Relaxed structures from a DFT study of Si on Hf's site next to Ti on Hf's site in HfSiO4 (I41/amd)

They can include metastable forms and reference structures, such as a clean host or a free molecule. Learned potentials proposed many of the starting structures, and made any amorphous part.

A periodic cell (Hf28O120Si31Ti), relaxed in DD-r2SCAN (26.9% exact exchange):
180
Lattice="9.8282 3.2761 8.9057 3.2761 -9.8282 -8.9057 -3.2761 9.8282 -8.9057" pbc="T T T"
O -0.006 1.214 -15.905
Si 0.003 0.011 -14.832
O 1.19 -3.269 -14.387
O 1.215 0.013 -13.767
Hf 3.303 0.038 -13.339
Si -0.005 3.359 -13.337
O 3.284 -2.054 -12.922
O 3.287 2.137 -12.944
O -0.005 2.098 -12.305
O -0.013 4.524 -12.239
Si 3.273 -3.265 -11.853
Hf 0.009 0.034 -11.871
Si 3.27 3.366 -11.895
O 2.098 0.028 -11.465
O 4.525 0.02 -11.459
O -1.776 6.633 -11.407
O 2.057 -3.269 -10.803
O 4.487 -3.269 -10.798
O 2.072 3.314 -10.815
O 4.477 3.331 -10.821
Si 3.226 -6.556 -10.402
Si 3.307 0.018 -10.394
Hf -0.002 3.334 -10.442
Hf 6.542 3.279 -10.399
O 0.012 1.239 -9.984
O 6.59 1.207 -9.985
O -0.07 5.471 -9.976
O 3.156 5.36 -9.35
O 3.254 -7.761 -9.327
O 3.252 -5.345 -9.338
O 3.286 -1.196 -9.33
O 3.292 1.221 -9.324
Hf 3.289 -3.277 -8.894
Si 0.007 0.032 -8.91
Si 6.567 0.004 -8.91
Hf 3.261 3.284 -8.92
Hf 9.818 3.285 -8.893
Si -0.031 6.548 -8.776
O 1.206 -3.282 -8.499
O 5.378 -3.269 -8.499
O 1.198 3.323 -8.491
O 5.334 3.263 -8.495
O 7.747 3.278 -8.49
O 5.341 -6.544 -7.84
O 1.212 0.02 -7.829
O 5.357 -0.005 -7.836
O 7.773 0.009 -7.848
O 1.194 6.544 -7.774
O -1.226 6.551 -7.739
Hf 3.266 -6.539 -7.42
Si 6.595 -3.27 -7.444
Hf 3.279 -0.034 -7.41
Si -0.006 3.291 -7.418
Si 6.537 3.263 -7.42
Hf 3.274 6.543 -7.424
O 3.338 -4.489 -7.034
O 3.336 -2.089 -7.038
O 3.26 2.035 -6.99
O 9.823 2.077 -6.996
O 3.277 4.465 -7.002
O 6.645 -4.471 -6.376
O 6.65 -2.072 -6.372
O -0.012 2.075 -6.354
O 6.537 4.469 -6.351
O 6.537 2.054 -6.348
O -0.018 4.486 -6.327
O 0.009 8.635 -6.334
Hf 6.54 -6.519 -5.931
Si 3.373 -3.292 -5.931
Hf 0.003 -0.005 -5.935
Hf 6.537 -0.029 -5.925
Si 3.258 3.248 -5.936
Hf 6.562 6.545 -5.944
Hf -0.007 6.561 -5.866
O 4.476 -6.513 -5.519
O 2.069 -0.127 -5.481
O 4.47 -0.135 -5.472
O 8.603 0.012 -5.513
O 2.075 6.548 -5.504
O 4.492 6.542 -5.52
O 8.625 6.581 -5.534
O 4.734 -3.273 -5.056
O 2.084 -3.275 -5.014
O 8.542 -3.278 -4.869
O 4.461 3.234 -4.857
O 2.052 3.25 -4.859
O 8.62 3.276 -4.863
O 2.107 9.828 -4.856
Ti 6.518 -3.273 -4.603
Si 3.263 -0.203 -4.395
Si 9.8 0.012 -4.434
Hf -0.052 3.271 -4.448
Hf 6.548 3.25 -4.449
Si 3.29 6.54 -4.45
O 6.513 -5.251 -4.07
O 6.519 -1.293 -4.062
O 6.53 1.147 -4.038
O -0.008 1.199 -4.038
O 6.549 5.333 -4.045
O -0.009 5.351 -4.015
O 6.604 7.76 -4.048
O 9.802 -5.341 -3.393
O 9.779 -1.204 -3.377
O 3.261 1.051 -3.361
O 9.808 1.219 -3.367
O 3.278 5.323 -3.389
O 3.302 7.75 -3.382
O 3.253 -1.441 -3.28
Hf 9.705 -3.273 -2.974
Si 6.527 -0.081 -2.982
Si 0.002 -0.008 -2.966
Hf 3.251 3.249 -2.991
Si 6.565 6.549 -2.985
Hf 3.357 9.827 -2.972
O 7.474 -3.278 -2.65
O 11.834 -3.28 -2.557
O 5.33 3.246 -2.558
O 1.168 3.259 -2.562
O 7.75 3.265 -2.559
O 5.545 9.825 -2.581
O 4.932 -3.196 -2.427
Si 3.238 -2.987 -2.38
O 5.315 -0.054 -1.907
O 1.208 -0.006 -1.888
O 7.731 -0.038 -1.907
O 7.757 6.533 -1.901
O 5.355 6.561 -1.921
Si 6.306 -3.264 -1.531
Hf 9.815 0.015 -1.486
Si 6.542 3.263 -1.49
Hf 3.289 6.551 -1.494
Si 6.729 9.845 -1.491
Hf 3.266 0.065 -1.432
O 9.753 -4.476 -1.093
O 9.748 -2.074 -1.088
O 3.258 2.087 -1.081
O 9.837 2.094 -1.066
O 3.267 4.482 -1.087
O 3.32 8.633 -1.083
O 3.207 -2.034 -0.937
O 6.445 -2.076 -0.429
O 6.54 2.055 -0.422
O 6.548 4.475 -0.425
O 6.665 8.632 -0.43
O 6.642 11.042 -0.412
Si 9.79 -3.276 -0.014
Hf 6.551 -0.014 -0.002
Si 3.269 3.296 -0.001
Hf 6.569 6.553 -0.017
O 2.068 0.045 0.446
O 4.475 0.031 0.432
O 8.618 0.005 0.396
O 4.506 6.557 0.375
O 8.622 6.594 0.414
O 11.01 -3.282 1.043
O 8.592 -3.291 1.059
O 4.482 3.273 1.054
O 8.623 3.297 1.06
Si 3.277 0.024 1.516
Si 9.825 -0.001 1.469
Hf 6.552 3.273 1.481
Hf 6.533 9.831 1.507
O 6.571 -1.213 1.901
O 6.576 1.201 1.905
O 6.534 5.349 1.895
O 6.511 7.765 1.903
O 9.805 -1.217 2.524
O 9.804 1.211 2.529
O 3.288 1.227 2.582
Si 6.593 -0.005 2.978
Si 6.49 6.553 2.969
O 5.346 3.274 3.378
O 7.763 3.278 3.384
O 7.803 -0.008 4.05
O 7.689 6.559 4.051
Hf 9.954 -0.003 4.394
Si 6.551 3.277 4.447
O 9.855 2.06 4.872
O 6.573 2.071 5.521
O 8.62 3.275 7.007

A periodic cell (Hf28O120Si31Ti, charge -1, net moment 1 μB), relaxed in DD-r2SCAN (26.9% exact exchange):
180
Lattice="9.8282 3.2761 8.9057 3.2761 -9.8282 -8.9057 -3.2761 9.8282 -8.9057" pbc="T T T"
O -0.008 1.21 -15.902
Si 0.003 0.006 -14.834
O 1.191 -3.275 -14.4
O 1.213 0.003 -13.765
Hf 3.299 0.014 -13.338
Si 0.001 3.348 -13.344
O 3.277 -2.071 -12.924
O 3.295 2.081 -12.928
O 0.003 2.089 -12.309
O 0.002 4.506 -12.243
Si 3.266 -3.28 -11.856
Hf 0.011 0.035 -11.869
Si 3.286 3.294 -11.872
O 2.098 0.011 -11.458
O 4.527 0.002 -11.451
O -1.762 6.633 -11.41
O 2.049 -3.276 -10.805
O 4.483 -3.276 -10.804
O 2.085 3.274 -10.799
O 4.497 3.295 -10.806
Si 3.247 -6.566 -10.407
Si 3.309 0.006 -10.388
Hf 6.574 3.275 -10.395
Hf 0.007 3.354 -10.447
O 0.017 1.247 -9.983
O 6.597 1.204 -9.984
O -0.001 5.502 -10.006
O 3.262 -5.351 -9.358
O 3.263 -7.762 -9.325
O 3.288 -1.206 -9.329
O 3.296 1.211 -9.321
O 3.158 5.35 -9.333
Hf 3.27 -3.285 -8.904
Si 0.009 0.041 -8.909
Si 6.574 0.001 -8.907
Hf 3.274 3.269 -8.907
Si -0.003 6.607 -8.823
O 1.177 -3.28 -8.504
O 5.364 -3.266 -8.499
O 1.208 3.325 -8.492
O 5.35 3.269 -8.492
O 7.765 3.277 -8.495
O 5.347 -6.551 -7.838
O 1.214 0.021 -7.829
O 5.361 0.001 -7.839
O 7.782 0.01 -7.849
O -1.206 6.581 -7.78
O 1.201 6.576 -7.781
Hf 3.271 -6.548 -7.43
Si 6.579 -3.269 -7.441
Hf 3.281 -0.046 -7.396
Si 0.002 3.295 -7.425
Si 6.558 3.27 -7.423
Hf 3.274 6.545 -7.409
O 3.273 -4.506 -7.087
O 3.27 -2.1 -7.055
O 3.269 2.037 -7
O 9.823 2.068 -6.992
O 3.284 4.461 -6.994
O 6.642 -4.492 -6.398
O 6.62 -2.055 -6.381
O -0.003 2.077 -6.361
O 6.554 2.062 -6.353
O 6.549 4.476 -6.353
O -0.002 4.49 -6.337
O 0.007 8.631 -6.32
Si 3.274 -3.321 -5.967
Hf 6.546 -6.537 -5.932
Hf 0.022 -0.007 -5.929
Hf 6.529 -0.009 -5.92
Si 3.272 3.24 -5.935
Hf -0.005 6.559 -5.885
Hf 6.562 6.556 -5.944
O 4.48 -6.524 -5.527
O 2.079 -0.125 -5.486
O 4.469 -0.123 -5.489
O 8.601 0.009 -5.509
O 2.073 6.535 -5.499
O 4.489 6.528 -5.517
O 8.626 6.577 -5.533
O 1.958 -3.352 -5.102
O 4.592 -3.348 -5.103
O 8.602 -3.274 -4.851
O 2.065 3.231 -4.864
O 4.475 3.222 -4.86
O 8.622 3.276 -4.861
O 2.098 9.822 -4.85
Hf 6.47 -3.271 -4.508
Hf -0.023 3.263 -4.452
Si 3.274 -0.236 -4.376
Si 9.802 0.01 -4.438
Hf 6.553 3.27 -4.448
Si 3.289 6.518 -4.441
O 6.586 7.762 -4.051
O 6.531 -5.333 -4.04
O 6.493 -1.209 -4.026
O 0.024 1.196 -4.034
O 6.511 1.202 -4.028
O -0.01 5.34 -4.02
O 6.552 5.343 -4.042
O 3.277 -1.608 -3.489
O 9.822 -5.346 -3.384
O 9.789 -1.202 -3.375
O 9.81 1.219 -3.371
O 3.28 5.303 -3.384
O 3.3 7.738 -3.382
O 3.273 1.008 -3.346
Hf 9.752 -3.273 -2.967
Si 0.062 -0.007 -2.95
Hf 3.266 3.189 -2.984
Si 6.563 6.557 -2.981
Hf 3.351 9.818 -2.964
Si 6.477 -0.003 -2.948
O 7.559 -3.281 -2.569
O 11.855 -3.292 -2.56
O 1.183 3.254 -2.568
O 5.34 3.269 -2.554
O 7.757 3.282 -2.551
O 5.544 9.822 -2.57
O 5.039 -3.198 -2.502
Si 3.276 -2.918 -2.431
O 1.253 -0.003 -1.861
O 5.285 -0.002 -1.86
O 7.712 0 -1.906
O 7.761 6.543 -1.904
O 5.356 6.566 -1.914
Si 6.354 -3.264 -1.495
Hf 9.795 0.02 -1.485
Si 6.548 3.28 -1.483
Hf 3.284 6.542 -1.492
Si 6.751 9.846 -1.5
Ti 3.272 0.17 -1.31
O 9.786 -4.48 -1.087
O 9.766 -2.073 -1.083
O 3.266 2.124 -1.098
O 9.835 2.101 -1.067
O 3.278 4.502 -1.067
O 3.32 8.63 -1.081
O 3.274 -1.993 -1.004
O 6.453 -2.073 -0.41
O 6.549 2.077 -0.409
O 6.55 4.491 -0.42
O 6.675 8.633 -0.433
O 6.646 11.037 -0.413
Si 9.796 -3.277 -0.011
Hf 0.03 0.002 0
Hf 6.515 0.001 -0.004
Si 3.278 3.303 0.002
Hf 6.567 6.562 -0.013
O 8.595 0.012 0.381
O 4.502 6.573 0.385
O 8.629 6.608 0.408
O 2.061 0.036 0.48
O 4.49 0.037 0.48
O 11.011 -3.279 1.048
O 8.59 -3.304 1.052
O 4.489 3.265 1.064
O 8.625 3.312 1.059
Si 3.277 0.02 1.525
Si 9.792 0 1.463
Hf 6.56 3.277 1.488
Hf 6.545 9.835 1.494
O 6.57 -1.215 1.914
O 6.577 1.208 1.917
O 6.549 5.354 1.9
O 6.531 7.768 1.904
O 9.732 -1.226 2.503
O 9.758 1.217 2.52
O 3.282 1.22 2.597
Si 6.579 -0.005 2.982
Si 6.527 6.558 2.974
O 5.355 3.272 3.39
O 7.774 3.283 3.39
O 7.735 6.559 4.043
O 7.781 -0.007 4.062
Hf 9.908 0.001 4.396
Si 6.565 3.274 4.453
O 9.879 2.063 4.878
O 6.583 2.066 5.525
O 8.653 3.272 7.001

A periodic cell (Hf28O120Si31Ti, charge +1, net moment 1 μB), relaxed in r2SCAN:
180
Lattice="9.8719 3.2906 8.956 3.2906 -9.8719 -8.956 -3.2906 9.8719 -8.956" pbc="T T T"
O -0.013 1.207 -16.005
O 1.204 0.002 -13.841
Hf 3.27 -0.018 -13.38
Si -0.031 3.288 -13.439
O 3.277 2.082 -13.036
O 3.156 -1.894 -12.72
O -0.034 2.079 -12.36
O -0.022 4.508 -12.371
Hf 0.004 0.001 -11.942
Si 3.278 3.288 -11.944
Si 3.267 -3.192 -11.85
O 2.044 0.149 -11.466
O 4.505 0.095 -11.486
O -2.074 6.574 -11.534
O 2.065 3.293 -10.86
O 4.494 3.299 -10.867
O 2.065 -3.351 -10.777
O 4.485 -3.253 -10.783
Hf -0.018 3.289 -10.455
Si 3.302 -6.584 -10.433
Si 3.28 0.046 -10.424
Hf 6.575 3.28 -10.449
O 0.062 5.369 -10.054
O 6.601 -1.218 -10.037
O -0.036 1.24 -10.015
O 6.608 1.214 -10.018
O 3.266 -7.801 -9.36
O 3.269 -1.187 -9.364
O 3.305 5.401 -9.363
O 3.306 -5.379 -9.348
O 3.303 1.239 -9.32
Si -0.005 0.02 -8.951
Si 6.605 -0.006 -8.951
Si 0.115 6.576 -8.993
Hf -3.288 9.866 -8.952
Hf 3.282 -3.28 -8.916
Hf 3.275 3.309 -8.948
O 1.195 -3.281 -8.51
O 5.369 -3.299 -8.514
O 5.36 3.305 -8.541
O 7.796 3.286 -8.535
O 1.198 3.375 -8.524
O 5.363 -6.624 -7.87
O 1.207 0.041 -7.866
O 5.398 -0.009 -7.864
O 7.826 -0.011 -7.863
O -1.098 6.569 -7.881
O 1.253 6.568 -7.791
Ti 3.395 6.583 -7.605
Hf 3.277 -6.586 -7.466
Si 6.592 -3.314 -7.454
Hf 3.309 0.033 -7.453
Si 6.575 3.294 -7.466
Si -0.022 3.443 -7.453
O 3.252 4.593 -7.091
O 3.276 -4.505 -7.035
O 3.287 -2.059 -7.039
O 3.291 2.144 -7.039
O 9.902 2.065 -7.045
O 6.585 -4.537 -6.383
O 6.61 -2.092 -6.38
O 6.589 2.081 -6.384
O -0.013 2.219 -6.375
O 6.548 4.522 -6.397
O -0.054 4.728 -6.404
Si -0.059 6.569 -6.39
O -0.013 8.391 -6.408
Hf 6.569 -6.64 -5.975
Si 3.28 -3.28 -5.97
Hf 0.003 0.037 -5.985
Hf 6.639 -0.007 -5.961
Si 9.87 3.284 -5.969
Si 3.279 3.381 -5.987
Hf 6.56 6.588 -5.951
O 3.999 6.583 -5.69
O 4.471 -6.598 -5.566
O 2.091 0.035 -5.562
O 4.536 0.014 -5.557
O 8.86 0.002 -5.576
O -1.776 6.575 -5.59
O 8.609 6.581 -5.555
O 1.359 6.468 -5.245
O 2.059 -3.289 -4.901
O 4.499 -3.283 -4.897
O 8.675 -3.293 -4.898
O 8.646 3.291 -4.902
O 2.054 3.358 -4.917
O 4.488 3.351 -4.902
O 2.045 9.811 -4.908
Hf 6.59 -3.307 -4.496
Si 3.311 0.019 -4.487
Si 10.111 0.004 -4.516
Hf 0.004 3.285 -4.461
Hf 6.572 3.286 -4.484
Si 2.876 6.562 -4.505
O 6.568 -5.375 -4.07
O 6.623 -1.213 -4.081
O -0.002 1.226 -4.075
O 6.615 1.208 -4.076
O 6.499 5.384 -4.094
O 6.501 7.786 -4.093
O -0.01 5.326 -3.833
O 9.879 -5.37 -3.405
O 3.291 -1.202 -3.412
O 10.003 -1.21 -3.431
O 3.303 1.233 -3.412
O 9.997 1.211 -3.42
O 3.119 5.37 -3.418
O 3.093 7.779 -3.436
Hf 3.293 -3.285 -3.013
Hf 9.877 -3.282 -3.001
Si 0.003 0.01 -2.987
Si 6.603 -0.005 -2.994
Hf 3.285 3.301 -2.991
Si 6.526 6.584 -2.994
Hf 3.264 9.853 -2.993
O 5.38 -3.284 -2.585
O 7.808 -3.286 -2.585
O 11.959 -3.273 -2.562
O 1.222 3.227 -2.553
O 5.361 3.286 -2.575
O 7.787 3.294 -2.577
O 5.362 9.868 -2.58
O 1.22 0.013 -1.912
O 5.382 -0.009 -1.918
O 7.815 -0.01 -1.922
O 5.317 6.583 -1.924
O 7.758 6.583 -1.934
Si 6.594 -3.285 -1.518
Hf 3.296 0.001 -1.493
Hf 9.874 0.009 -1.49
Si 6.576 3.285 -1.494
Hf 3.253 6.576 -1.488
Si 6.581 9.866 -1.505
O 9.857 -4.502 -1.07
O 3.357 -2.084 -1.093
O 9.831 -2.071 -1.074
O 3.301 2.053 -1.067
O 9.866 2.091 -1.072
O 3.289 4.488 -1.07
O 6.598 -2.099 -0.406
O 6.578 2.069 -0.414
O 6.57 4.498 -0.416
O 6.592 8.657 -0.42
O 6.602 11.074 -0.418
Si 9.842 -3.286 -0.005
Hf 6.566 -0.008 0.003
Si 3.288 3.267 0.005
Hf 6.57 6.571 -0.005
O 2.077 -0.096 0.423
O 4.495 -0.091 0.428
O 8.636 0.001 0.42
O 4.509 6.571 0.421
O 8.648 6.657 0.409
O 8.596 -3.287 1.088
O 11.03 -3.276 1.098
O 4.496 3.249 1.092
O 8.656 3.306 1.09
Si 3.282 -0.177 1.516
Si 9.843 0.014 1.502
Hf 6.576 3.267 1.503
Hf 6.613 9.865 1.47
O 6.529 -1.299 1.871
O 6.568 1.154 1.906
O 6.585 5.357 1.905
O 6.613 7.794 1.903
O 9.819 -1.215 2.57
O 3.276 1.05 2.584
O 9.849 1.231 2.58
Si 6.552 -0.081 2.971
Si 6.597 6.576 2.978
O 5.362 3.264 3.399
O 7.794 3.288 3.399
O 7.766 -0.048 4.054
O 7.811 6.585 4.059
Hf 9.846 0.019 4.472
Si 6.578 3.28 4.479
O 9.875 2.093 4.886
O 6.575 2.063 5.553
O 8.66 3.295 7.045

A periodic cell (Hf28O120Si31Ti), relaxed in r2SCAN:
180
Lattice="9.8719 3.2906 8.956 3.2906 -9.8719 -8.956 -3.2906 9.8719 -8.956" pbc="T T T"
O -0.005 1.224 -15.996
Si 0.003 0.013 -14.916
O 1.198 -3.283 -14.472
O 1.221 0.016 -13.841
Hf 3.317 0.038 -13.415
Si -0.005 3.386 -13.411
O 3.297 -2.062 -12.998
O 3.3 2.141 -13.018
O -0.004 2.117 -12.37
O -0.012 4.563 -12.303
Si 3.285 3.377 -11.96
Si 3.287 -3.28 -11.922
Hf 0.008 0.037 -11.94
O 2.104 0.029 -11.532
O 4.545 0.02 -11.526
O -1.79 6.656 -11.478
O 2.064 -3.284 -10.863
O 4.509 -3.284 -10.858
O 2.079 3.328 -10.872
O 4.5 3.341 -10.879
Si 3.242 -6.586 -10.461
Si 3.321 0.018 -10.453
Hf -0.001 3.346 -10.496
Hf 6.572 3.294 -10.458
O 0.011 1.246 -10.044
O 6.618 1.215 -10.044
O -0.062 5.485 -10.031
O 3.269 -7.798 -9.378
O 3.267 -5.368 -9.39
O 3.3 -1.203 -9.382
O 3.305 1.229 -9.375
O 3.175 5.38 -9.396
Si 0.007 0.032 -8.961
Si 6.596 0.005 -8.961
Hf 3.277 3.299 -8.968
Hf 3.302 -3.292 -8.948
Hf 9.861 3.299 -8.944
Si -0.028 6.576 -8.827
O 1.212 -3.295 -8.549
O 5.398 -3.284 -8.55
O 1.206 3.334 -8.539
O 5.356 3.279 -8.544
O 7.784 3.292 -8.539
O 5.363 -6.577 -7.882
O 1.219 0.02 -7.872
O 5.378 -0.003 -7.879
O 7.81 0.01 -7.891
O -1.232 6.581 -7.784
O 1.203 6.574 -7.815
Hf 3.281 -6.567 -7.463
Si 6.621 -3.285 -7.486
Hf 3.293 -0.033 -7.454
Si -0.006 3.304 -7.459
Si 6.567 3.278 -7.461
Hf 3.29 6.573 -7.463
O 3.347 -4.51 -7.08
O 3.344 -2.095 -7.083
O 3.275 2.043 -7.031
O 9.866 2.085 -7.037
O 3.291 4.487 -7.042
O 6.672 -4.497 -6.416
O 6.676 -2.075 -6.412
O -0.011 2.081 -6.387
O 6.567 2.063 -6.381
O -0.017 4.507 -6.361
O 6.567 4.492 -6.384
O 0.008 8.671 -6.367
Hf 6.569 -6.548 -5.965
Si 3.378 -3.305 -5.971
Hf 0.003 -0.005 -5.969
Hf 6.566 -0.027 -5.959
Si 3.273 3.262 -5.968
Hf 6.591 6.576 -5.977
Hf -0.007 6.59 -5.901
O 4.498 -6.534 -5.55
O 4.514 6.57 -5.552
O 8.662 6.617 -5.564
O 2.076 -0.126 -5.516
O 4.492 -0.134 -5.508
O 8.64 0.013 -5.546
O 2.082 6.577 -5.535
O 4.742 -3.289 -5.085
O 2.083 -3.292 -5.044
O 8.581 -3.292 -4.892
O 4.484 3.248 -4.881
O 2.06 3.263 -4.884
O 8.656 3.294 -4.887
O 2.112 9.872 -4.881
Ti 6.54 -3.287 -4.618
Si 9.844 0.013 -4.459
Hf -0.051 3.285 -4.472
Hf 6.577 3.267 -4.473
Si 3.305 6.568 -4.473
Si 3.279 -0.206 -4.423
O 6.543 -5.278 -4.093
O 6.548 -1.294 -4.086
O -0.008 1.206 -4.063
O 6.56 1.158 -4.062
O 6.579 5.356 -4.069
O 6.631 7.797 -4.073
O -0.008 5.372 -4.04
O 9.846 -5.363 -3.409
O 9.824 -1.21 -3.393
O 3.276 1.055 -3.38
O 9.853 1.229 -3.385
O 3.293 5.344 -3.405
O 3.316 7.786 -3.398
O 3.271 -1.452 -3.304
Hf 9.75 -3.287 -2.99
Si 6.556 -0.076 -2.998
Hf 3.266 3.262 -3.008
Si 6.594 6.579 -3.001
Hf 3.37 9.87 -2.988
O 7.528 -3.292 -2.653
O 11.887 -3.295 -2.575
O 1.177 3.272 -2.578
O 5.352 3.261 -2.574
O 7.787 3.281 -2.575
O 5.562 9.868 -2.596
O 4.973 -3.217 -2.455
Si 3.258 -3.02 -2.406
O 5.338 -0.052 -1.914
O 1.215 -0.008 -1.897
O 7.767 -0.034 -1.915
O 5.376 6.589 -1.929
O 7.794 6.565 -1.909
Si 6.345 -3.28 -1.535
Hf 9.858 0.016 -1.495
Si 6.572 3.278 -1.498
Hf 3.303 6.58 -1.502
Si 6.755 9.887 -1.499
Hf 3.28 0.06 -1.443
O 9.801 -4.498 -1.099
O 9.796 -2.08 -1.094
O 3.273 2.092 -1.089
O 9.88 2.101 -1.076
O 3.281 4.502 -1.095
O 3.334 8.669 -1.091
O 3.229 -2.049 -0.953
O 6.477 -2.084 -0.426
O 6.569 2.062 -0.422
O 6.578 4.498 -0.426
O 6.69 8.667 -0.429
O 6.669 11.093 -0.412
Si 9.835 -3.291 -0.013
Hf 6.579 -0.013 -0.002
Si 3.284 3.308 -0.001
Hf 6.597 6.582 -0.016
O 2.075 0.041 0.445
O 4.497 0.029 0.432
O 8.653 0.005 0.396
O 4.526 6.587 0.375
O 8.658 6.621 0.416
O 8.629 -3.306 1.067
O 11.062 -3.296 1.053
O 4.504 3.285 1.062
O 8.658 3.312 1.067
Si 3.291 0.023 1.524
Si 9.867 -0.001 1.477
Hf 6.581 3.288 1.49
Hf 6.562 9.875 1.516
O 6.599 -1.22 1.911
O 6.604 1.209 1.914
O 6.563 5.371 1.904
O 6.541 7.802 1.912
O 9.844 -1.225 2.54
O 9.844 1.219 2.545
O 3.301 1.234 2.598
Si 6.62 -0.004 2.996
Si 6.52 6.583 2.987
O 5.367 3.289 3.396
O 7.799 3.293 3.401
O 7.837 -0.008 4.076
O 7.728 6.588 4.075
Hf 9.993 -0.003 4.42
Si 6.58 3.291 4.472
O 9.897 2.067 4.897
O 6.602 2.078 5.555
Si 9.874 3.282 5.973
O 8.657 3.29 7.048

A periodic cell (Hf28O120Si31Ti, charge -1, net moment 1 μB), relaxed in r2SCAN:
180
Lattice="9.8719 3.2906 8.956 3.2906 -9.8719 -8.956 -3.2906 9.8719 -8.956" pbc="T T T"
O -0.008 1.218 -15.993
Si 0.003 0.006 -14.917
O 1.199 -3.29 -14.483
O 1.22 0.004 -13.84
Hf 3.313 0.014 -13.413
Si 0.001 3.366 -13.418
O 3.292 -2.078 -12.999
O 3.309 2.088 -13.004
O 0.003 2.099 -12.377
O 0.002 4.533 -12.309
Si 3.281 -3.294 -11.924
Hf 0.011 0.035 -11.936
Si 3.301 3.309 -11.939
O 2.105 0.011 -11.525
O 4.548 0.002 -11.518
O -1.778 6.659 -11.482
O 2.057 -3.291 -10.864
O 4.505 -3.29 -10.863
O 2.093 3.29 -10.858
O 4.519 3.309 -10.865
Si 3.262 -6.595 -10.466
Hf 6.603 3.29 -10.454
Hf 0.007 3.366 -10.504
Si 3.323 0.006 -10.447
O -0.001 5.515 -10.059
O 6.626 1.212 -10.042
O 0.017 1.253 -10.043
O 3.277 -7.798 -9.376
O 3.277 -5.373 -9.408
O 3.302 -1.213 -9.379
O 3.31 1.218 -9.372
O 3.176 5.371 -9.383
Hf 3.285 -3.3 -8.955
Si 0.009 0.04 -8.96
Si 6.603 0.002 -8.957
Hf 3.288 3.284 -8.957
Si -0.003 6.633 -8.873
O 1.185 -3.294 -8.554
O 5.385 -3.28 -8.548
O 1.216 3.337 -8.541
O 5.372 3.284 -8.542
O 7.802 3.291 -8.545
O 5.369 -6.581 -7.881
O 1.221 0.02 -7.872
O 5.382 0.001 -7.881
O 7.819 0.01 -7.891
O -1.214 6.61 -7.822
O 1.209 6.605 -7.823
Hf 3.285 -6.577 -7.473
Si 6.609 -3.283 -7.483
Si 0.002 3.308 -7.466
Si 6.587 3.285 -7.465
Hf 3.289 6.574 -7.451
Hf 3.296 -0.046 -7.439
O 3.288 -4.527 -7.129
O 3.285 -2.107 -7.095
O 3.285 2.044 -7.041
O 9.866 2.076 -7.032
O 3.298 4.484 -7.036
O 6.673 -4.515 -6.433
O 6.65 -2.062 -6.415
O -0.002 2.083 -6.394
O 6.583 2.069 -6.387
O -0.002 4.512 -6.371
O 6.579 4.499 -6.387
O 0.007 8.667 -6.354
Hf 6.576 -6.565 -5.965
Si 3.289 -3.336 -6.001
Hf 0.022 -0.007 -5.963
Hf 6.558 -0.009 -5.954
Si 3.287 3.255 -5.969
Hf 6.591 6.585 -5.978
Hf -0.005 6.588 -5.918
O 4.502 -6.55 -5.559
O 4.511 6.556 -5.55
O 8.662 6.609 -5.565
O 2.087 -0.123 -5.52
O 4.491 -0.121 -5.523
O 8.637 0.009 -5.542
O 2.08 6.565 -5.532
O 1.965 -3.37 -5.129
O 4.614 -3.366 -5.13
O 8.638 -3.288 -4.876
O 2.072 3.245 -4.889
O 4.498 3.237 -4.886
O 8.658 3.292 -4.886
O 2.104 9.866 -4.876
Hf 6.499 -3.285 -4.533
Si 9.846 0.01 -4.463
Hf -0.022 3.277 -4.478
Hf 6.582 3.285 -4.473
Si 3.303 6.548 -4.466
Si 3.288 -0.235 -4.402
O 6.561 -5.355 -4.065
O 6.521 -1.216 -4.051
O 0.024 1.204 -4.059
O 6.541 1.209 -4.052
O 6.581 5.365 -4.067
O 6.614 7.798 -4.076
O -0.01 5.361 -4.044
O 3.292 -1.62 -3.518
O 9.866 -5.367 -3.401
O 9.833 -1.21 -3.392
O 3.287 1.017 -3.364
O 9.854 1.226 -3.388
O 3.294 5.325 -3.401
O 3.315 7.775 -3.399
Hf 9.796 -3.288 -2.983
Si 0.062 -0.007 -2.967
Si 6.505 -0.003 -2.965
Hf 3.28 3.205 -3.002
Si 6.592 6.587 -2.998
Hf 3.366 9.862 -2.981
O 7.6 -3.296 -2.584
O 11.907 -3.306 -2.577
O 1.191 3.268 -2.584
O 5.362 3.284 -2.57
O 7.794 3.296 -2.568
O 5.561 9.866 -2.585
O 5.068 -3.215 -2.523
Si 3.291 -2.934 -2.452
O 1.261 -0.002 -1.868
O 5.306 -0.001 -1.867
O 7.749 0 -1.916
O 5.378 6.595 -1.923
O 7.798 6.573 -1.912
Si 6.387 -3.28 -1.504
Hf 9.838 0.02 -1.493
Si 6.577 3.294 -1.492
Hf 3.299 6.572 -1.5
Si 6.776 9.889 -1.508
Ti 3.286 0.174 -1.316
O 9.831 -4.502 -1.095
O 9.81 -2.08 -1.091
O 3.281 2.134 -1.108
O 9.878 2.107 -1.075
O 3.292 4.526 -1.074
O 3.334 8.667 -1.089
O 3.288 -2.004 -1.015
O 6.484 -2.08 -0.41
O 6.578 2.085 -0.41
O 6.58 4.513 -0.42
O 6.701 8.669 -0.432
O 6.673 11.088 -0.413
Si 9.84 -3.292 -0.011
Hf 0.029 0.002 0.001
Hf 6.545 0 -0.004
Si 3.293 3.32 0.003
Hf 6.596 6.591 -0.013
O 8.632 0.012 0.381
O 4.524 6.604 0.385
O 8.665 6.634 0.409
O 2.068 0.035 0.481
O 4.512 0.036 0.481
O 8.626 -3.319 1.059
O 11.063 -3.294 1.057
O 4.512 3.278 1.072
O 8.661 3.326 1.067
Si 3.291 0.02 1.534
Si 9.836 0 1.472
Hf 6.59 3.292 1.496
Hf 6.574 9.878 1.503
O 6.599 -1.223 1.923
O 6.606 1.215 1.926
O 6.578 5.376 1.909
O 6.561 7.805 1.914
O 9.773 -1.234 2.519
O 9.801 1.224 2.537
O 3.297 1.228 2.613
Si 6.608 -0.004 2.999
Si 6.556 6.587 2.991
O 5.377 3.286 3.407
O 7.811 3.298 3.407
O 7.817 -0.007 4.087
O 7.772 6.588 4.067
Hf 9.952 0.001 4.421
Si 6.594 3.288 4.478
O 9.923 2.07 4.903
O 6.613 2.073 5.559
O 8.69 3.287 7.043
